## HfMg14Ca (space group P-6m2, hexagonal), neutral magnesium monovacancy (next to 12 Mg), 32-atom simulation cell
HSE06 results
density of states within about 0.4 eV of the Fermi energy: 0.464 states/eV per atom

## NiLaSrO4 (space group I4mm, tetragonal), tin at the nickel position, substituted fraction x = 1/5
PBEsol results
density of states within about 0.4 eV of the Fermi energy: 0.187 states/eV per atom
degree of spin polarisation around EF: 13.18 %
total magnetic moment per cell: 0.985 Bohr magnetons
highest spin magnetic moment among all atomic sites: 0.188 Bohr magnetons